Zn2ScLa (110) surface in P4/mmm, 7.3 Å film by r2SCAN+SOC -> D(E) averaged from about 0.2 eV below to about 0.2 eV above EF 0.914 states/eV per atom
FeMnB2 (010) surface in Amm2, 4.3 Å film by r2SCAN+rVV10 -> work function φ 4.48 eV
SnGe12Si in R3m, neutral Ge vacancy (site 9 of 12), 42-atom cell, from the pure elements by HSE06 (remark: doubtful: it includes the strain energy of another functional's geometry) -> E_f 3.23 eV
PtKRbTe2 (100) surface in Imm2, 4.0 Å film by PBEsol -> calculated bandgap 0.00 eV
L12 TaCo3 in Pm-3m, (311) surface, 6.5 Å film by PBEsol -> nearest-neighbor distance averaged over all atoms 2.399 Å, geometric slab thickness excluding atomic radii 5.197 Å, shortest interatomic distance 2.330 Å
Zn5YMg7 in Cm, Zn_Mg^0 center (next to 7 Mg, 1 Y and 6 Zn), 26-atom cell, from the pure elements by rev-vdW-DF2 (remark: doubtful: it includes the strain energy of another functional's geometry) -> E_f 0.08 eV
Pt3S2Se2Te2 in Cm by PBEsol -> mean atomic volume 20.6 Å³ per atom
RhRuZrHf in F-43m by r2SCAN -> cell length a 6.507 Å, crystallographic density Dx 11.42 g cm⁻³, nearest-neighbor distance averaged over all atoms 2.818 Å, shortest interatomic distance 2.818 Å